DFT results

## clean W(110) surface, reaction MoCl5 → MoCl4* + Cl* at a full inhibitor layer of trimethoxy(propyl)silane (bound by Si(nPr)(OMe)3 → SiC5H13O2* + CH2O* + ½ H2; 2.0 per nm²), less one molecule per cell,, 1.48 nm² supercell
r2SCAN+rVV10 results
remark: not checked against measurements; other bonds change too; the reference layer relaxed to a lower form
ΔE, separated reactants → adsorbed products: -6.68 eV

## clean TiN(100) surface after uptake of 16.8 H atoms/nm², removal of one surface atom as TiH(g), 0.71 nm² surface cell
RPBE//r2SCAN+rVV10 results
remark: not checked against measurements; a rebuilt layer, which a real surface needn't reach; an upper bound
energy cost of removal at the easiest site found, with any ligands abstracted from the surface: 6.37 eV

## second intermediate in the aqueous cleavage of the Ge-O bond of GeCl3-OGeH3 (a cluster model of GeO2) by F⁻, 3 further explicit waters, etchant at 1 mol/L, associative path; at this point: adduct
B3LYP-D4/C-PCM results
Ge–O(leaving group) distance: 1.834 Å
new Ge–F bond length: 1.844 Å
angle between the newly formed bond and the leaving-group bond: 91 degrees

## beta-Si$_{3}$N$_{4}$, H-on-N substitution, Wyckoff 2c, CN = 3 (Si), d$_{avg}$ = 1.73 Å
r2SCAN with HSE06 band edges results
ZPL of the conduction-band-to-defect transition (initial charge state +2): 3.51 eV
Franck–Condon shift for electron capture at charge +2: 1.15 eV
mean phonon energy E$_{ph}$ for capture of an electron by the +2 charge state: 72 meV
lower-bound estimate of the Huang–Rhys parameter S for electron trapping in charge state +2: 16.0
classical ΔE$_{b}$ for nonradiative electron capture at charge +2: 1.21 eV
free-to-bound emission linewidth at room temperature (electron capture in charge state +2): 0.72 eV